Computed values

crystal  system  functional  remark  lower limit of log10 r_uptake(W(110)) − log10 r_uptake(Si3N4) at 150 °C  upper bound on log10 of the uptake-rate ratio, W(110) to Si3N4, at 150 °C
bare W(110) surface versus an amorphous Si3N4 surface with 4.3 NH2 per nm² and 4.3 NH per nm²  initial uptake of Hf(NO3)4 after the inhibitor aniline (100 Pa; a layer with a one-molecule gap in each cell wherever it stays), p_precursor = 10 Pa  transition-state theory on rev-vdW-DF2//r2SCAN+rVV10 (no better than guessing on published processes)  this method missed its lab check on sticking probabilities; first steps on ideal surfaces, not a film's selectivity; one patch of a glass that a learned potential made; the limits are for a further step that takes 1 s or no time; the slab has a lower form; this approach missed its lab check on selectivity; uptake on Si3N4 may be too high; uptake on W(110) may be too high  0.0  1.6